Relaxed structures from a DFT study of an extra Br atom in amorphous Ti35Si22N43

They can include metastable forms, forms that only their symmetry keeps from distorting, and reference structures, such as a clean host or a free molecule. Many lattices were held, and may come from another functional. Learned potentials proposed many of the starting structures, and made any amorphous part.

A cell of the glass with one added Br atom (1 Br, 50 N, 26 Si and 40 Ti atoms), relaxed in r2SCAN:
117
Lattice="10.9218 0.0246 -0.2011 0.0218 11.1882 -0.069 -0.2009 -0.0712 10.9122" pbc="T T T"
Ti 9.302 5.088 -0.053
N 9.429 7.171 0.059
Ti 9.747 9.056 0.099
Si 8.141 0.517 0.17
Ti 10.218 2.153 0.311
N 4.668 1.023 0.372
Ti 6.909 9.484 0.374
N 0.75 9.633 0.403
N 6.54 7.495 0.527
Ti 4.267 10.08 0.646
Ti 3.172 6.19 0.825
Ti 6.068 5.526 0.914
N 3.382 8.298 0.86
Si 1.038 0.024 1.112
N 9.055 3.49 1.136
N 1.215 6.865 1.179
N 6.131 3.339 1.268
Si 1.702 8.5 1.343
N 3.114 2.99 1.504
Ti 6.283 1.115 1.678
Si 3.642 1.37 1.741
Ti 8.223 7.345 1.764
N 2.6 0.008 1.931
Si 1.421 3.172 1.911
N 5.842 10.232 1.938
N 10.732 0.617 1.982
Si 0.03 5.852 2.003
N 9.215 9.237 2.006
Ti 9.006 11.184 2.247
N 4.391 5.722 2.297
Ti 7.746 3.669 2.522
N 7.426 5.616 2.541
Ti 4.758 3.716 2.785
N 0.869 4.589 2.812
N 10.191 6.899 3.033
N 1.213 9.007 2.964
N 4.68 1.571 3.129
Si 10.464 8.648 3.083
N 7.786 1.421 3.183
Si 5.972 9.422 3.429
N 1.32 2.234 3.53
N 7.017 8.033 3.485
Ti 4.235 6.855 3.933
Ti 2.802 10.11 3.853
Si 7.058 6.38 4.04
N 4.393 8.861 3.956
Ti 0.645 0.41 4.06
N 6.398 3.516 4.112
Si 0.35 3.594 4.13
N 9.552 3.43 4.169
Ti 6.171 1.465 4.501
Si 8.881 1.865 4.457
N 3.712 3.922 4.48
Ti 3.081 1.955 4.593
N 9.782 8.736 4.691
Si 9.898 6.955 4.789
N 6.632 10.459 4.762
N 10.006 0.646 4.915
N 5.654 6.055 5.026
N 8.378 6.23 5.171
N 3.812 0.188 5.336
N 2.924 6.511 5.291
Ti 7.727 8.811 5.336
N 1.361 10.063 5.313
N 1.207 4.004 5.55
Ti 5.415 4.083 5.588
Si 2.721 4.803 5.557
Ti 4.88 9.661 5.869
N 8.015 1.948 5.953
N 0.262 6.635 6.015
Ti 1.731 8.086 6.009
Ti 8.635 4.125 6.132
Ti 10.506 10.107 6.122
N 5.37 2.181 6.223
N 6.061 8.168 6.322
Ti 2.16 0.181 6.691
Ti 7.596 11.134 6.776
Si 4.531 0.852 6.883
Ti 9.902 1.615 6.903
Ti 7.078 6.466 6.907
Ti 4.441 6.927 6.864
Si 0.471 3.627 7.112
N 3.52 4.402 7.104
N 6.806 4.462 7.119
Si 3.027 2.666 7.471
N 5.734 10.966 7.516
Ti 6.893 2.571 7.629
Si 0.36 5.92 7.576
Si 8.756 8.491 7.581
N 0.385 0.404 7.72
Si 3.32 9.106 7.689
Si 9.181 5.661 8.272
Si 0.162 8.486 8.267
Ti 6.028 8.995 8.279
N 5.778 6.892 8.553
Si 2.236 7.273 8.583
Si 9.396 3.334 8.809
Ti 5.714 4.832 8.917
Si 8.514 1.149 8.986
Ti 1.128 2.026 9.036
Ti 2.497 4.793 9.007
Ti 10.714 10.757 9.117
N 5.69 2.686 9.234
N 2.966 2.768 9.217
Si 8.145 9.947 9.249
Br 2.64 10.721 9.349
Ti 5.785 0.467 9.684
Ti 7.553 7.015 9.72
N 5.145 9.592 10.02
N 7.122 5.02 10.25
Ti 0.188 6.632 10.157
Ti 4.677 7.521 10.232
N 4.192 5.188 10.37
Si 0.499 4.155 10.467
N 0.589 0.942 10.638
Ti 4.357 3.017 10.648
Ti 7.272 2.971 10.613

A cell of the glass after its guest was taken out (50 N, 26 Si and 40 Ti atoms), relaxed in r2SCAN:
116
Lattice="10.9218 0.0246 -0.2011 0.0218 11.1882 -0.069 -0.2009 -0.0712 10.9122" pbc="T T T"
Ti 9.825 9.109 -0.059
Ti 9.255 5.09 -0.043
N 9.391 7.206 0.001
Si 8.103 0.528 0.061
Ti 6.583 9.559 0.099
Ti 10.302 2.109 0.237
N 4.68 1.135 0.35
N 0.929 9.571 0.362
N 6.435 7.592 0.462
Ti 6.066 5.584 0.865
Ti 3.094 6.003 0.879
N 3.358 8.084 0.982
Si 1.137 11.151 1.048
N 9.04 3.358 1.064
N 6.12 3.408 1.24
N 1.159 6.789 1.167
Si 1.667 8.394 1.407
N 3.118 3.019 1.524
Ti 6.287 1.153 1.608
Ti 8.167 7.504 1.64
Ti 4.163 9.671 1.643
Si 3.667 1.373 1.719
Si 10.887 5.83 1.816
N 10.772 0.596 1.924
Si 1.424 3.151 1.923
N 9.351 9.255 1.919
N 6.088 10.292 1.907
N 2.69 11.162 1.913
Ti 9.009 11.181 2.113
N 4.377 5.712 2.303
N 7.505 5.67 2.4
Ti 7.737 3.689 2.462
Ti 4.76 3.756 2.792
N 0.872 4.57 2.815
N 10.189 6.882 3.046
N 1.202 8.968 2.992
N 7.811 1.457 3.119
N 4.686 1.593 3.133
Si 10.462 8.621 3.078
N 7.118 8.068 3.437
Si 6.147 9.493 3.407
N 1.345 2.216 3.54
N 4.473 8.982 3.59
Si 7.14 6.396 3.93
Ti 4.264 6.949 3.901
Ti 0.612 0.406 4.041
N 6.415 3.545 4.087
Ti 2.724 10.068 4.081
N 9.62 3.427 4.202
Si 0.418 3.593 4.165
Si 8.891 1.87 4.418
Ti 6.194 1.585 4.46
N 3.712 3.983 4.514
Ti 3.067 2.019 4.668
N 9.75 8.735 4.682
N 5.714 6.056 4.842
Si 9.902 6.959 4.788
N 6.668 10.482 4.762
N 9.962 0.603 4.899
N 8.38 6.228 5.148
N 2.91 6.633 5.23
Ti 7.737 8.793 5.323
N 3.729 0.198 5.374
N 1.249 10.04 5.393
N 1.344 3.962 5.582
Ti 5.387 4.191 5.574
Si 2.782 4.925 5.618
N 8.021 1.983 5.93
Ti 4.839 9.718 5.876
N 0.268 6.666 6.036
Ti 8.662 4.127 6.141
Ti 1.717 8.117 6.091
N 5.248 2.255 6.192
N 5.902 8.144 6.229
Ti 10.451 10.096 6.167
Ti 2.076 0.14 6.749
Ti 7.591 11.133 6.682
Ti 6.996 6.498 6.84
Si 4.471 0.905 6.863
Ti 9.954 1.579 6.851
Ti 4.205 7.014 7.023
Si 0.461 3.623 7.076
N 6.792 4.501 7.076
N 3.701 4.963 7.141
N 5.743 10.998 7.384
Ti 6.796 2.602 7.545
Si 0.319 5.907 7.587
Si 8.61 8.525 7.567
N 0.327 0.288 7.807
Ti 6.056 9 8.126
Si 9.125 5.661 8.254
Si -0.052 8.437 8.401
Si 3.507 9.5 8.397
N 5.725 6.929 8.509
Si 2.19 7.505 8.672
Si 3.297 1.105 8.832
Si 9.4 3.326 8.755
Ti 5.6 4.879 8.827
Si 8.458 1.185 8.896
Ti 2.52 4.702 8.872
Ti 1.011 2.009 9.007
N 5.663 2.774 9.204
Si 8.073 10.018 9.199
N 2.828 2.751 9.332
Ti 1.19 10.412 9.265
Ti 5.656 0.586 9.554
Ti 7.462 7.025 9.692
N 4.823 9.597 9.715
Ti 0.16 6.573 10.142
N 7.081 5.056 10.188
Ti 4.552 7.453 10.151
N 4.159 5.227 10.343
Si 0.467 4.113 10.436
N 0.77 0.795 10.577
Ti 7.236 3.028 10.561
Ti 4.352 3.098 10.699

A cell of the glass with one added Br atom (1 Br, 50 N, 26 Si and 40 Ti atoms), relaxed in r2SCAN:
117
Lattice="10.9218 0.0246 -0.2011 0.0218 11.1882 -0.069 -0.2009 -0.0712 10.9122" pbc="T T T"
Ti 9.299 5.017 0.004
Ti 9.844 9.045 0.028
Si 8.189 0.534 0.099
N 9.389 7.135 0.118
Ti 10.377 2.14 0.296
Ti 3.035 6.266 0.275
Ti 7.011 9.514 0.355
N 0.897 9.619 0.38
N 4.647 0.99 0.46
N 6.547 7.484 0.479
Ti 4.32 10.131 0.677
Ti 6.146 5.433 0.805
N 3.402 8.372 0.755
Si 1.086 -0.002 1.132
N 9.087 3.354 1.13
N 1.211 6.858 1.096
N 6.16 3.294 1.29
Si 1.765 8.468 1.342
N 3.157 2.972 1.601
Ti 6.332 1.1 1.68
Ti 8.209 7.387 1.693
Si 3.639 1.347 1.836
N 9.185 9.258 1.937
N 5.922 10.237 1.901
N 2.64 11.172 1.939
N 10.792 0.627 1.987
Si 1.468 3.166 1.973
Si 0.077 5.833 2.003
Ti 9.022 0.022 2.265
N 7.496 5.577 2.43
Ti 7.761 3.597 2.503
Br 4.13 5.992 2.533
Ti 4.874 3.503 2.925
N 0.908 4.594 2.868
N 1.22 8.972 2.944
N 10.217 6.913 3.001
Si 10.451 8.662 3.018
N 7.826 1.431 3.164
N 4.71 1.522 3.196
Si 5.984 9.479 3.404
N 6.915 7.993 3.479
N 1.357 2.235 3.593
Si 7.176 6.312 3.949
N 4.398 9.08 3.941
Ti 2.744 10.101 3.882
Ti 0.607 0.431 4.101
N 6.458 3.432 4.159
Si 0.46 3.616 4.225
N 9.675 3.39 4.32
Si 8.876 1.86 4.468
Ti 6.191 1.42 4.601
N 3.785 3.946 4.588
N 9.713 8.776 4.608
Ti 3.012 2.066 4.776
Si 9.925 7.001 4.757
Ti 4.62 7.341 4.811
N 6.638 10.477 4.751
N 9.938 0.573 4.919
N 5.9 5.882 4.969
N 8.445 6.223 5.141
Ti 7.749 8.812 5.202
N 1.242 10.033 5.304
N 3.698 0.28 5.376
N 1.416 3.975 5.636
N 3.006 6.617 5.554
Ti 5.459 4.088 5.656
Si 2.89 4.887 5.726
Ti 4.746 9.817 5.921
N 8.015 1.927 5.969
N 0.263 6.809 6.042
Ti 1.797 8.169 6.032
Ti 10.408 10.091 6.144
Ti 8.666 4.153 6.182
N 5.286 2.195 6.302
N 5.67 8.082 6.335
Ti 2.052 0.09 6.675
Ti 7.607 11.096 6.728
Ti 10.015 1.638 6.817
Ti 6.882 6.472 6.812
Si 4.442 0.903 6.984
N 6.848 4.439 7.143
Si 0.547 3.711 7.166
N 3.783 4.816 7.263
Si 8.427 8.523 7.428
Ti 4.003 6.91 7.526
N 5.748 10.987 7.461
Ti 6.864 2.533 7.616
Si 0.334 6.025 7.577
N 0.331 0.314 7.781
Si 3.181 9.468 7.946
Si 9.142 5.669 8.232
Ti 5.995 9.034 8.201
Si 10.389 8.704 8.507
N 5.747 6.875 8.612
Si 1.737 7.784 8.63
Si 9.414 3.315 8.788
Ti 5.642 4.749 8.829
Si 3.244 0.88 8.941
Si 8.555 1.126 8.902
Ti 2.614 4.545 8.94
Ti 1.026 1.997 9.021
Si 8.195 9.977 9.195
N 5.698 2.662 9.257
N 2.998 6.713 9.282
Ti 1.169 10.43 9.262
N 2.86 2.57 9.411
Ti 5.693 0.46 9.627
Ti 7.505 6.98 9.701
N 5.168 9.67 10.021
Ti -0.011 6.612 10.143
N 7.141 4.992 10.199
Ti 4.712 7.725 10.21
Si 0.512 4.134 10.454
N 4.224 4.887 10.456
N 0.702 0.816 10.592
Ti 7.274 2.953 10.587
Ti 4.383 2.952 10.744

A cell of the glass after its guest was taken out (50 N, 26 Si and 40 Ti atoms), relaxed in r2SCAN:
116
Lattice="10.9218 0.0246 -0.2011 0.0218 11.1882 -0.069 -0.2009 -0.0712 10.9122" pbc="T T T"
Ti 9.307 5.023 0.002
Ti 9.881 9.03 0.007
Si 8.176 0.536 0.093
N 9.433 7.128 0.103
Ti 10.369 2.12 0.29
Ti 3.147 6.193 0.442
Ti 7.017 9.513 0.363
N 0.951 9.581 0.391
N 4.644 0.993 0.463
N 6.573 7.478 0.49
Ti 4.317 10.114 0.708
Ti 6.156 5.433 0.819
N 3.464 8.306 0.897
N 9.08 3.344 1.12
N 1.264 6.821 1.148
Si 1.119 11.162 1.06
N 6.167 3.301 1.277
Si 1.8 8.434 1.388
N 3.157 3.004 1.593
Ti 6.324 1.108 1.682
Ti 8.24 7.391 1.673
Si 3.639 1.37 1.832
N 9.195 9.26 1.917
N 5.917 10.246 1.909
N 2.627 -0.003 2.011
N 10.8 0.61 1.981
Si 1.464 3.169 1.974
Si 0.082 5.833 2.015
Ti 9.025 0.025 2.257
N 7.506 5.578 2.408
Ti 7.767 3.592 2.496
Ti 4.843 3.58 2.891
N 0.899 4.586 2.874
N 10.215 6.917 3.004
Si 10.45 8.669 3.019
N 1.22 8.976 2.964
N 7.824 1.436 3.153
N 4.706 1.576 3.188
Si 5.981 9.481 3.408
N 6.924 8.008 3.464
N 1.366 2.235 3.588
Si 7.173 6.327 3.912
N 4.391 9.069 3.944
Ti 2.749 10.114 3.883
Ti 0.609 0.436 4.1
N 6.443 3.437 4.147
Si 0.457 3.605 4.228
N 9.672 3.384 4.324
Si 8.866 1.855 4.464
N 3.757 4.072 4.478
Ti 6.176 1.457 4.591
N 9.713 8.779 4.61
Ti 3.037 2.094 4.777
Si 9.917 7.002 4.759
Ti 4.63 7.341 4.813
N 6.626 10.476 4.756
N 9.931 0.572 4.91
N 5.87 5.887 4.877
N 8.425 6.234 5.13
Ti 7.751 8.809 5.202
N 1.243 10.041 5.307
N 3.691 0.285 5.356
N 2.991 6.658 5.531
N 1.425 3.967 5.63
Ti 5.434 4.116 5.629
Si 2.868 4.928 5.686
Ti 4.762 9.84 5.919
N 7.998 1.926 5.962
N 0.254 6.8 6.047
Ti 1.773 8.172 6.041
Ti 8.653 4.152 6.185
Ti 10.407 10.096 6.15
N 5.204 2.235 6.264
N 5.639 8.072 6.336
Ti 2.052 0.087 6.673
Ti 7.608 11.089 6.725
Ti 10.014 1.636 6.803
Ti 6.869 6.471 6.801
Si 4.421 0.916 6.977
N 6.822 4.441 7.11
Si 0.564 3.7 7.166
N 3.731 4.83 7.24
Si 8.417 8.508 7.435
Ti 3.996 6.903 7.543
N 5.749 11.029 7.464
Ti 6.824 2.522 7.591
Si 0.333 6.011 7.582
N 0.33 0.311 7.776
Si 3.195 9.47 7.944
Si 9.147 5.668 8.244
Ti 5.971 9.032 8.212
Si 10.412 8.66 8.489
N 5.729 6.878 8.624
Si 1.768 7.786 8.637
Si 9.41 3.313 8.778
Si 3.238 0.881 8.946
Si 8.547 1.127 8.891
Ti 2.607 4.558 8.943
Ti 5.656 4.758 8.851
Ti 1.019 1.979 9.024
Si 8.188 9.963 9.203
Ti 1.17 10.41 9.248
N 5.694 2.659 9.251
N 2.852 2.571 9.422
N 2.943 6.683 9.382
Ti 5.677 0.451 9.634
Ti 7.513 6.991 9.688
N 5.146 9.644 10.043
N 7.15 4.983 10.195
Ti 0.079 6.578 10.165
Ti 4.704 7.685 10.273
N 4.261 4.89 10.443
Si 0.511 4.096 10.466
N 0.684 0.785 10.587
Ti 7.279 2.956 10.573
Ti 4.38 2.951 10.726

A cell of the glass with one added Br atom (1 Br, 50 N, 26 Si and 40 Ti atoms), relaxed in r2SCAN:
117
Lattice="11.4651 0.0231 -0.1139 0.0274 11.0748 -0.0716 -0.1102 -0.068 10.8842" pbc="T T T"
Ti 4.044 6.804 -0.077
Ti 0.215 2.133 0.031
N 7.262 4.934 0.046
Si 7.468 2.271 0.14
N 4.023 3.198 0.129
Si 6.613 6.588 0.141
N 6.969 9.778 0.116
N 2.677 10.784 0.246
Ti 1.834 9.02 0.342
Ti 10.572 8.31 0.616
N 4.882 0.457 0.683
Ti 2.572 4.346 0.756
Ti 2.967 1.592 0.883
Ti 5.562 4.254 0.923
Si 6.539 0.167 1.022
N 3.751 8.423 1.004
Ti 8.068 8.343 1.173
Si 9.48 2.283 1.257
Ti 8.747 5.175 1.377
N 9.592 9.912 1.418
N 1.411 2.792 1.579
N 3.912 5.708 1.769
N 9.5 6.997 1.882
Ti 11.439 4.129 2.036
Ti 3.783 10.309 1.964
Ti 2.221 7.218 2.141
N 0.613 8.451 2.102
Ti 5.318 7.431 2.212
N 6.433 0.099 2.77
N 3.132 1.065 2.825
N 9.099 1.358 2.788
Si 10.021 10.927 2.762
N 5.352 3.564 2.929
N 0.779 5.802 2.922
N 7.261 8.367 2.978
N 8.168 4.667 3.139
N 0.217 0.14 3.227
Ti 1.31 1.748 3.318
Si 4.407 4.992 3.279
Ti 10.914 7.289 3.251
Ti 4.939 1.593 3.377
N 4.686 9.129 3.433
Si 6.314 9.643 3.497
Ti 9.218 3.086 3.698
Ti 7.946 6.57 3.675
Ti 1.19 9.615 3.719
N 11.153 3.312 3.794
N 5.585 6.167 3.901
N 2.503 7.324 4.136
N 3.062 4.57 4.191
N 9.3 10.325 4.208
Ti 7.726 0.69 4.309
Si 1.83 5.719 4.297
Ti 6.689 4.111 4.381
Si 3.551 8.524 4.648
N 9.468 6.904 4.913
N 7.649 2.538 4.988
N 2.787 10.044 4.993
N 6.735 9.991 5.131
N 0.129 8.771 5.162
Ti 8.404 8.866 5.193
N 4.272 1.454 5.271
N 1.601 2.293 5.369
Ti 4.813 10.548 5.413
Si 0.321 3.471 5.474
Si 5.835 6.898 5.528
Ti 3.44 3.201 5.682
N 0.895 5.185 5.704
N 5.371 3.813 5.838
Si 9.529 0.042 5.946
N 4.644 8.181 5.916
Ti 11.168 7.142 6.141
Ti 2.461 0.64 6.156
Ti 5.941 1.976 6.272
Si 11.414 9.907 6.436
N 10.682 3.154 6.613
Ti 8.328 6.323 6.556
Ti 8.682 2.517 6.766
Si 5.008 5.155 6.805
Ti 7.225 10.383 7.047
N 8.255 4.486 7.228
N 3.343 4.825 7.158
Si 1.799 5.491 7.211
N 1.631 7.149 7.312
N 1.108 10.967 7.254
N 8.181 8.449 7.353
Ti 11.247 1.502 7.612
N 9.981 6.522 7.727
N 11.127 8.787 7.739
Ti 4.148 8.467 7.837
Si 4.742 0.071 8.034
Ti 10.154 4.557 8.06
Si 3.278 2.131 8.167
Si 9.165 0.288 8.308
Si 9.592 8.115 8.347
N 0.823 4.749 8.43
N 5.7 4.931 8.361
N 5.666 9.677 8.469
Si 7.119 1.476 8.6
Si 1.145 8.095 8.619
Si 5.499 6.607 8.883
Ti 2.214 0.006 9.136
Si 1.371 3.126 9.121
Ti 7.38 4.032 9.061
N 2.586 8.917 9.161
Ti 3.948 4.331 9.271
Ti 7.003 8.515 9.289
Si 9.417 2.392 9.428
Si 0.793 5.702 9.981
N 9.055 8.467 9.964
Ti 5.02 1.752 10.053
N 0.486 7.435 10.105
N 2.523 5.573 10.152
Br 11.382 10.651 10.242
Ti 4.341 9.765 10.303
Si 10.451 4.426 10.587
Ti 8.682 10.697 10.639

A cell of the glass with one added Br atom (1 Br, 50 N, 26 Si and 40 Ti atoms), relaxed in r2SCAN:
117
Lattice="11.4651 0.0231 -0.1139 0.0274 11.0748 -0.0716 -0.1102 -0.068 10.8842" pbc="T T T"
N 7.301 5.017 -0.015
N 1.795 0.271 0.082
N 4.13 3.136 0.069
Si 7.462 2.083 0.168
Si 6.647 6.646 0.153
N 7.169 9.872 0.206
Ti 10.781 8.067 0.479
N 4.7 0.2 0.616
Ti 2.734 4.371 0.693
Ti 3.005 1.573 0.851
Ti 5.678 4.204 0.852
N 3.719 8.491 0.944
Si 6.393 0.131 1.038
Si 9.6 2.194 1.105
Ti 0.434 10.467 1.076
Ti 8.241 8.482 1.178
Ti 8.805 5.186 1.276
N 9.797 9.975 1.368
N 1.534 2.878 1.484
N 3.977 5.758 1.67
N 9.531 6.975 1.836
Ti 0.093 4.182 1.913
Ti 2.194 7.551 1.973
N 0.522 8.586 2.12
Ti 3.629 10.151 2.119
Ti 5.253 7.467 2.159
N 3.157 1.029 2.74
N 9.186 1.423 2.708
N 7.115 8.362 2.737
N 6.429 0.139 2.796
N 5.313 3.509 2.82
N 0.853 5.869 2.786
Si 9.982 10.966 2.807
N 8.018 4.624 2.941
N 0.221 0.106 3.145
Ti 1.307 1.805 3.179
Si 4.449 4.981 3.155
Ti 10.992 7.279 3.175
Ti 4.95 1.596 3.361
Ti 9.375 3.19 3.476
Ti 7.66 6.55 3.488
N 4.744 9.146 3.465
Si 6.396 9.661 3.518
N 11.341 3.344 3.621
N 5.57 6.142 3.844
Ti 1.127 9.538 3.798
N 2.459 7.364 4.034
N 3.115 4.583 4.079
N 9.166 10.365 4.135
Si 1.889 5.741 4.179
Ti 6.697 3.772 4.274
Ti 7.79 0.72 4.405
Si 3.529 8.516 4.583
N 8.15 2.616 4.906
Br 9.75 5.757 4.854
N 2.767 10.024 4.897
N 11.27 8.625 5.06
N 4.32 1.409 5.21
N 6.799 10.047 5.156
N 1.651 2.3 5.328
Si 0.409 3.513 5.358
N 7.382 7.266 5.368
Ti 4.811 10.497 5.423
Ti 3.49 3.186 5.549
Si 5.693 6.861 5.463
Ti 8.652 9.078 5.492
N 1.066 5.195 5.662
N 5.515 3.674 5.83
N 4.559 8.104 5.875
Ti 2.516 0.627 6.09
Ti 11.316 7.08 6.333
Si 11.181 9.805 6.435
N 10.701 3.216 6.451
Ti 8.717 2.67 6.744
Ti 5.567 1.859 6.8
Si 5.145 5.039 6.752
N 0.974 10.916 6.868
N 3.468 4.786 7.093
Ti 8.091 6.5 7.08
Si 1.94 5.473 7.192
Ti 6.982 10.351 7.184
Si 9.315 0.128 7.28
N 8.292 4.482 7.382
N 1.748 7.144 7.4
Ti -0.058 1.536 7.503
N 8.194 8.561 7.629
Ti 4.043 8.356 7.806
N 11.214 8.735 7.849
N 9.949 6.533 7.859
Si 4.518 10.977 7.919
Ti 10.23 4.577 7.995
Si 3.285 2.012 8.131
N 5.811 4.908 8.334
N 0.884 4.743 8.383
Si 9.661 8.142 8.479
Si 7.359 1.366 8.668
N 5.561 9.672 8.656
Si 5.637 6.601 8.819
Si 1.207 8.052 8.773
Ti 2.023 10.969 8.895
Si 1.409 3.105 8.987
N 2.581 9.007 9.112
Si 9.606 2.118 9.248
Ti 7.407 3.939 9.167
Ti 4.077 4.229 9.201
Si 10.856 11.023 9.187
Ti 7.033 8.572 9.408
Ti 5.044 1.636 9.996
Si 0.912 5.517 10.04
N 2.692 5.509 10.012
N 0.545 7.224 10.147
N 9.165 8.497 10.086
Ti 4.217 9.647 10.209
Si 10.314 4.187 10.44
Ti 8.908 10.705 10.567
Ti 3.988 6.784 10.715
Ti 0.249 1.926 10.831

A cell of the glass with one added Br atom (1 Br, 50 N, 26 Si and 40 Ti atoms), relaxed in r2SCAN:
117
Lattice="11.0478 -0.1079 -0.0498 -0.1122 11.6351 0.0535 -0.0484 0.055 11.3222" pbc="T T T"
Si 7.952 5.773 0.034
Ti 1.978 10.904 0.094
N 8.617 0.881 0.263
N 3.826 10.128 0.258
Ti 5.878 3.228 0.472
N 8.025 7.43 0.465
Si 6.613 8.482 0.544
N 4.055 3.594 0.657
Si 10.722 4.882 0.88
N 5.264 1.211 0.96
Ti 3.335 1.8 1.126
N 8.978 4.871 1.131
Si 0.389 7.281 1.141
Si 3.617 5.094 1.366
Ti 10.279 9.316 1.701
Ti 9.622 0.703 1.848
Si 1.258 3.446 1.799
N 3.443 8.162 2.062
N 2.42 11.614 2.125
N 6.176 8.492 2.172
Ti 3.9 10.221 2.243
N 4.916 5.797 2.298
Ti 9.228 6.684 2.329
N 6.586 3.415 2.352
N 2.332 4.758 2.492
Si 0.748 11.398 2.572
Si 4.884 7.476 2.665
Ti 5.612 1.664 2.83
N 9.748 2.318 2.92
Ti 1.652 8.49 2.892
Ti 8.563 3.909 2.987
N 8.313 11.423 2.998
N 3.807 2.085 3.18
Si 6.035 4.848 3.212
N 9.11 8.41 3.229
N 5.224 11.233 3.318
Si 0.41 1.939 3.534
Ti 0.748 5.668 3.529
N 0.432 10.066 3.719
Si 6.872 11.315 3.891
N 9.692 5.581 3.961
Ti 7.137 8.156 3.954
Ti 2.623 3.407 4.075
Ti 9.322 10.126 4.115
N 3.047 9.814 4.194
Ti 3.54 0.487 4.332
N 5.142 7.765 4.351
N 6.929 1.243 4.529
N 1.25 7.31 4.502
Ti 9.086 1.74 4.74
N 7.119 9.933 4.864
N 8.335 3.511 4.989
Ti 7.659 5.385 5.042
Ti 4.966 9.768 5.005
Ti 9.709 7.405 5.145
Ti 3.231 7.76 5.141
Si 1.552 10.077 5.113
N 1.134 4.302 5.222
Si 4.823 4.604 5.344
Ti 10.244 4.437 5.609
N 3.776 5.946 5.791
N 7.712 7.28 5.811
Si 5.841 1.297 5.867
Ti 0.959 2.364 6.039
N 9.656 9.413 6.023
N 4.707 11.521 5.976
Si 3.903 2.587 6.294
Ti 5.632 7.071 6.325
Si 1.16 7.93 6.33
N 10.146 2.533 6.417
Si 9.696 11.194 6.482
N 4.257 8.828 6.563
Ti 7.769 9.079 6.676
Ti 2.203 5.382 6.859
Si 1.049 11.473 6.956
Ti 8.31 3.045 7.074
N 6.995 1.388 7.205
Si 6.358 4.693 7.241
Si 10.819 6.252 7.333
Ti 8.35 6.452 7.734
Ti 4.567 10.556 7.655
Ti 10.44 8.914 7.824
Si 7.594 11.523 7.819
N 6.496 10.187 7.854
Ti 3.362 7.857 8.056
N 5.294 7.248 8.329
Ti 5.585 2.4 8.403
Br 1.432 3.157 8.535
N 2.874 5.974 8.608
N 8.508 8.358 8.559
Si 2.097 10.115 8.636
N 5.337 4.389 8.66
Ti 2.83 0.922 8.817
N 4.71 0.534 8.89
Ti 10.132 4.517 9.137
N 8.96 2.985 9.196
Ti 6.367 8.625 9.162
N 8.253 0.178 9.324
Ti 7.279 4.234 9.468
N 8.701 5.778 9.778
Ti 4.74 5.986 9.786
Si 8.198 1.721 10.081
Ti 1.714 6.149 10.137
Si 10.763 10.31 10.129
N 6.599 2.404 10.161
Ti 9.453 7.887 10.317
Si 1.136 8.573 10.276
N 0.225 4.939 10.645
N 2.856 0.965 10.738
Ti 4.909 0.015 10.8
N 5.382 7.803 10.819
Si 8.092 10.975 10.894
N 6.635 10.097 11.04
N 6.404 5.071 11.072
N 9.379 9.871 11.22
N 3.234 6.136 11.32
Ti 3.541 8.233 11.325

A cell of the glass after its guest was taken out (50 N, 26 Si and 40 Ti atoms), relaxed in r2SCAN:
116
Lattice="11.0478 -0.1079 -0.0498 -0.1122 11.6351 0.0535 -0.0484 0.055 11.3222" pbc="T T T"
Si 7.987 5.746 0.017
Ti 1.957 10.939 0.078
N 3.835 10.164 0.236
N 8.656 0.861 0.269
N 8.048 7.404 0.443
Ti 5.887 3.221 0.486
Si 6.642 8.452 0.538
N 4.07 3.596 0.664
Si 10.768 4.847 0.785
N 5.227 1.188 0.947
Ti 3.297 1.796 1.07
N 9.027 4.849 1.101
Si 0.409 7.225 1.133
Si 3.631 5.102 1.364
Ti 10.333 9.311 1.68
Si 1.288 3.462 1.8
Ti 9.631 0.731 1.887
N 2.529 -0.009 2.05
N 3.461 8.185 2.04
N 6.206 8.47 2.161
Ti 3.896 10.257 2.24
N 4.923 5.806 2.305
Ti 9.237 6.696 2.305
N 6.588 3.411 2.358
N 2.349 4.776 2.497
Si 0.746 11.413 2.567
Si 4.891 7.489 2.66
Ti 5.573 1.668 2.846
N 9.805 2.361 2.944
Ti 1.672 8.496 2.88
Ti 8.573 3.921 2.972
N 8.31 11.566 3.121
N 3.785 2.089 3.189
Si 6.038 4.848 3.223
N 9.115 8.438 3.2
N 5.218 11.25 3.336
Si 0.442 1.955 3.539
Ti 0.752 5.68 3.536
N 0.439 10.073 3.71
N 9.695 5.591 3.947
Ti 7.146 8.183 3.946
Si 6.848 11.369 3.958
Ti 2.628 3.426 4.072
Ti 9.333 10.163 4.098
N 3.044 9.832 4.192
N 5.145 7.804 4.343
Ti 3.5 0.497 4.362
N 1.252 7.318 4.5
N 6.848 1.294 4.601
Ti 9.044 1.726 4.715
N 7.103 9.951 4.873
N 8.356 3.516 4.989
Ti 7.682 5.391 5.034
Ti 4.952 9.788 5.018
Ti 9.711 7.427 5.124
Ti 3.225 7.778 5.133
Si 1.546 10.108 5.114
N 1.12 4.309 5.199
Si 4.806 4.587 5.364
Ti 10.232 4.447 5.622
N 3.797 5.974 5.734
N 7.714 7.289 5.793
Si 5.751 1.32 5.934
Ti 0.943 2.406 6.025
N 9.656 9.443 6.008
N 4.649 11.529 6.015
Ti 5.63 7.063 6.297
Si 1.155 7.965 6.334
Si 3.741 2.625 6.428
N 10.165 2.568 6.46
Si 9.683 11.221 6.487
N 4.251 8.825 6.571
Ti 7.771 9.082 6.669
Ti 2.192 5.436 6.78
Si 1.037 11.53 6.991
Ti 8.273 3.015 7.073
Si 6.345 4.674 7.236
N 6.936 1.371 7.251
Si 10.836 6.262 7.327
Ti 8.362 6.443 7.711
Ti 4.549 10.537 7.691
Ti 10.431 8.923 7.812
Si 7.569 11.508 7.829
N 6.481 10.164 7.861
Ti 3.36 7.827 8.055
N 5.279 7.211 8.305
Ti 5.573 2.383 8.464
N 8.507 8.337 8.549
N 2.862 5.889 8.564
Si 2.081 10.119 8.646
N 5.352 4.37 8.676
Ti 2.834 0.934 8.865
N 4.693 0.486 9.009
Ti 10.133 4.483 9.069
Ti 6.366 8.564 9.126
N 8.967 2.95 9.172
N 8.242 0.157 9.334
Ti 7.29 4.212 9.465
N 8.737 5.747 9.755
Ti 4.751 5.967 9.793
Si 8.22 1.702 10.089
Ti 1.724 6.073 10.101
Si 10.776 10.257 10.116
N 6.626 2.393 10.188
Ti 9.484 7.86 10.3
Si 1.152 8.523 10.271
N 0.285 4.774 10.544
N 2.546 1.107 10.724
N 5.41 7.797 10.804
Si 8.136 10.963 10.904
Ti 5.013 11.509 10.898
N 6.429 5.057 11.069
N 6.656 10.113 11.089
N 9.39 9.832 11.208
N 3.246 6.134 11.304
Ti 3.558 8.236 11.296
